Task: estimate the GGA-PBEsol result for GaAl2In2BP6 (Cm) (remark: doubtful: the cell and its end members may not have kept one structure).
Answer: energy of mixing from GaAl4BP6 and GaIn4BP6 in the Cm structure -6.909 meV/atom